{"formula": "Bi3Sb5P6Se2", "sg": "Cm", "xc": "OFR2", "DOS near E_F (about ±0.4 eV) [states/eV per atom]": 0.353}
{"formula": "Sn3HfS5Se3", "sg": "Pm", "case": "isolated sheet, 1 ML", "xc": "HSE06+D3", "valence band maximum below the vacuum level [eV]": 6.6}
{"formula": "Li3SrNb4O12", "sg": "Im-3", "case": "neutral Li vacancy, 40-atom cell, from the pure elements", "xc": "DFT-LDA", "remark": "doubtful: it includes the strain energy of another functional's geometry", "defect formation energy [eV]": 2.7}
{"formula": "InAgAu", "sg": "I4mm", "case": "(110) surface, film thickness 10.1 Å", "xc": "r²SCAN+SOC", "remark": "doubtful: it includes the strain energy of another functional's geometry", "surface formation energy [J m-2]": 0.5}
{"formula": "CaAu2Al", "sg": "P63/mmc", "xc": "WC", "DOS near E_F (about ±0.4 eV) [states/eV per atom]": 0.388}
{"formula": "NiSi2P3", "sg": "Imm2", "xc": "GGA-PBEsol", "DOS near E_F (about ±0.2 eV) [states/eV per atom]": 0.234}
{"formula": "Sn2Pd8Pt", "case": "(001)-oriented film, about 12 Å thick, orientation given in the ordered crystal's axes, with gold in place of the outermost palladium", "xc": "GGA-PBEsol", "electron work function [eV]": 4.8}
{"formula": "FeSrN2", "sg": "P2_1/c", "xc": "PET-OMat-S (machine-learned potential)", "cell volume per atom [A^3/atom]": 14}
{"formula": "Zn3Pd8P2", "sg": "Cmmm", "case": "(010) surface, film thickness 12.7 Å", "xc": "GGA-PBEsol", "DOS near E_F (about ±0.2 eV) [states/eV per atom]": 0.263}
{"formula": "Cu3AsS4", "sg": "P-43m", "case": "Si replacing Cu (SiCu), 1 of 12 replaced", "xc": "r²SCAN+SOC", "remark": "doubtful: it includes the strain energy of another functional's geometry", "substitutional energy [eV]": -0.4}
{"formula": "Al3Cu2Co", "sg": "P3m1", "xc": "HSE", "calculated band gap E_g [eV]": 0.0}
{"formula": "Ti2WC2Si", "sg": "P6_3/mmc", "case": "Sn replacing Si (SnSi), 1 of 8 replaced", "xc": "OFR2", "remark": "doubtful: it includes the strain energy of another functional's geometry", "substitutional energy [eV]": 0.5}
{"formula": "ZnCdGeSe4", "sg": "I-4", "case": "Ga replacing Zn (GaZn), 1 of 5 replaced", "xc": "HSE", "calculated widest band gap in the vicinity of the Fermi level [eV]": 1.568, "calculated energy separation between the highest filled and lowest empty states [eV]": 0.000}
{"formula": "Au3In5Sb", "sg": "Imm2", "case": "(010) surface, 7.0 Å film", "xc": "WC", "remark": "doubtful: it includes the strain energy of another functional's geometry", "surface formation energy [J m-2]": 0.7}
{"formula": "Zn2Ni2Ge", "sg": "P-3m1", "case": "(10-10) surface, film thickness 3.4 Å", "xc": "DFT-LDA", "electron work function [eV]": 4.6}
{"formula": "Pd2Ca6Ge", "sg": "P31m", "case": "Pt replacing Pd (PtPd), 1 of 6 replaced", "xc": "r²SCAN+SOC", "DOS near E_F (about ±0.4 eV) [states/eV per atom]": 0.549}